First-principles data

Formula	Space group	Case	Method	Result
PtPdNi₂Si₂	P3m1	-	MACE-MPA-0 (machine-learned potential)	formation energy -0.47 eV/atom
NbWTe4	P-6m2	neutral W vacancy, 24-atom cell, from the pure elements	rev-vdW-DF2	formation energy 2.22 eV